Calculated properties

| crystal | symmetry | system | theory | density of states within about 0.4 eV of the Fermi level [states/eV per atom] |
|---|---|---|---|---|
| Si5C4Ge | No. 8 | P replacing Si (P(Si)) (next to 3 C), on 1 of 15 sublattice sites | DFT-PBE | 0.103 |
| WAsBr | No. 6 | - | rev-vdW-DF2 | 0.456 |